DFT results

Compound, Symmetry, Case, Theory, Remark, Result
wurtzite GaN, P63mc, "As on N's site next to P on N's site, charge 0, atom: As with 4 Ga at 2.24 to 2.27 Å, part of the defect", PBEsol ΔSCF on r²SCAN geometries, such values missed their lab check, As 3d core-level shift with respect to As_Ga in the +2 charge state -4.72 eV
alpha-quartz SiO2, -, "As at the Si position adjacent to F at the O position, charge 0, atom: As with 3 O at 1.75 to 1.79 Å, part of the defect", r²SCAN ΔSCF, such values missed their lab check, "As 3d core-level shift with respect to As_Si in the +1 charge state -3.39 eV; initial-state component of the As 3d XPS chemical shift, referenced to arsenic substituting for silicon in the +1 charge state -3.84 eV; final-state screening term in ΔE_B(As 3d) relative to As_Si(q = +1) 0.45 eV"
Al2O3/In-terminated InAs(001), -, As atom (bonded to 4 In at 2.67 to 2.91 Å; 1.7 Å into the InAs from the interface) in a stack, HSE06 ΔSCF, atoms' shifts narrowly missed their lab check; one small model of the interface, arsenic 3d binding energy minus its average over the interior of the InAs 0.07 eV
Al2O3/As-terminated In0.5Ga0.5As(001), -, "As atom (bonded to 1 Al at 2.47 Å, 1 As at 2.55 Å, 1 Ga at 2.55 Å and 1 In at 2.75 Å; 2.5 Å from the defect's centre; 1.1 Å into the In0.5Ga0.5As from the interface) at an As dangling bond (backed by one Al, one Ga and one In) (charge +1; 0.9 Å into the In0.5Ga0.5As from the interface) in a stack", HSE06 ΔSCF, atoms' shifts narrowly missed their lab check; one small model of the interface; the alloy is an ordered stand-in; atoms move off their sites; the defect has rebonded away from its first site, As 3d core-level shift relative to the mean binding energy inside defect-free In0.5Ga0.5As 0.70 eV
GaAs (gallium arsenide), -, "N at the As position adjacent to an interstitial H atom, charge +1, atom: As with 4 Ga at 2.38 to 2.49 Å, 3.6 Å from the defect", r²SCAN ΔSCF, such values missed their lab check; one k-point can split like atoms by about 0.3 eV, change in arsenic 3d binding energy from its perfect-crystal value 0.40 eV; As 3d initial-state CLS vs. defect-free bulk 0.41 eV; core-hole screening component of the arsenic 3d XPS chemical shift vs. the defect-free crystal -0.01 eV
CuAu-I ordered In0.5Ga0.5As, P-4m2, "S at the As position, In and Ga in alternate (001) planes (the real alloy is mostly random), charge +1, atom: As with 2 Ga at 2.48 Å and 2 In at 2.61 to 2.64 Å, 4.1 Å from the defect", r²SCAN ΔSCF, such values missed their lab check; one k-point can split like atoms by about 0.3 eV, change in arsenic 3d binding energy from its perfect-crystal value 0.28 eV; As 3d initial-state CLS vs. defect-free bulk 0.27 eV; core-hole screening component of the arsenic 3d XPS chemical shift vs. the defect-free crystal 0.01 eV
beta-Ga2O3, C2/m, "As at the O position, charge +1, on the O site with 3 Ga at 1.84 to 1.94 Å, atom: As with 1 O at 1.94 Å and 3 Ga at 2.28 to 2.29 Å, part of the defect", HSE06 ΔSCF on r²SCAN geometries, such values missed their lab check, As 3d core-level shift with respect to As_Ga in the +2 charge state -3.70 eV
Si, -, "substitutional As adjacent to an interstitial F atom, charge 0, atom: As with 4 Si at 2.41 to 2.63 Å, part of the defect", HSE06 ΔSCF on r²SCAN geometries, such values missed their lab check; one k-point can split like atoms by about 0.3 eV, As 3d core-level shift with respect to As_Si in the +1 charge state -0.74 eV
cubic diamond (C), -, "substitutional As adjacent to a C interstitial, charge -1, atom: As with 5 C at 1.79 to 1.99 Å, part of the defect", HSE06 ΔSCF on r²SCAN geometries, such values missed their lab check, As 3d core-level shift with respect to As_C in the +1 charge state -3.18 eV
GaAs(110) with an overlayer of HfO2, -, As atom (bonded to 3 Ga at 2.47 to 2.48 Å and 1 Hf at 3.28 Å; 0.7 Å into the GaAs from the interface) in a stack, PBEsol ΔSCF on HSE06 geometries, atoms' shifts narrowly missed their lab check; one small model of the interface, arsenic 3d binding energy minus its average over the interior of the GaAs -0.36 eV; initial-state component of the arsenic 3d chemical shift from the mean peak position inside the GaAs -0.39 eV; core-hole screening contribution to the As 3d shift with respect to the average line in the interior of the GaAs 0.03 eV
Al0.25Ga0.75As/GaAs(001) with the Al0.25Ga0.75As coherently strained to the substrate, -, As atom (bonded to 4 Ga at 2.45 to 2.46 Å; 0.7 Å into the GaAs from the interface) in a stack, PBEsol ΔSCF on HSE06 geometries, atoms' shifts narrowly missed their lab check; one small model of the interface; the alloy is an ordered stand-in, arsenic 3d binding energy minus its average over the interior of the GaAs 0.01 eV; initial-state component of the arsenic 3d chemical shift from the mean peak position inside the GaAs 0.00 eV; core-hole screening contribution to the As 3d shift with respect to the average line in the interior of the GaAs 0.01 eV
AlAs (aluminum arsenide), -, "As-on-Al antisite, charge 0, atom: As with 4 As at 2.59 to 2.61 Å, part of the defect", PBEsol ΔSCF on r²SCAN geometries, such values missed their lab check, change in arsenic 3d binding energy from its perfect-crystal value 0.91 eV
In0.5Al0.5As/In0.5Ga0.5As(001) with the In0.5Al0.5As coherently strained to the substrate, -, "As atom (bonded to 1 Al at 2.48 Å, 1 Ga at 2.49 Å and 2 In at 2.62 Å; 0.7 Å into the In0.5Ga0.5As from the interface) in a stack", r²SCAN ΔSCF on HSE06 geometries, atoms' shifts narrowly missed their lab check; one small model of the interface; the alloy is an ordered stand-in, arsenic 3d binding energy minus its average over the interior of the In0.5Ga0.5As -0.04 eV
β-Si3N4, -, "As at the Si position, charge -3, atom: As with 2 N at 1.94 to 1.95 Å and 1 Si at 2.39 Å, part of the defect", r²SCAN ΔSCF, such values missed their lab check, "As 3d core-level shift with respect to As_Si in the +1 charge state -6.04 eV; initial-state component of the As 3d XPS chemical shift, referenced to arsenic substituting for silicon in the +1 charge state -6.19 eV; final-state screening term in ΔE_B(As 3d) relative to As_Si(q = +1) 0.15 eV"
Ge, -, "substitutional As adjacent to an interstitial F atom, at the measured lattice, charge 0, atom: As with 4 Ge at 2.48 to 2.67 Å, part of the defect", r²SCAN ΔSCF, such values missed their lab check; one k-point can split like atoms by about 0.3 eV, "As 3d core-level shift with respect to As_Ge in the +1 charge state -0.55 eV; initial-state component of the As 3d XPS chemical shift, referenced to arsenic substituting for germanium in the +1 charge state -0.56 eV; final-state screening term in ΔE_B(As 3d) relative to As_Ge(q = +1) 0.01 eV"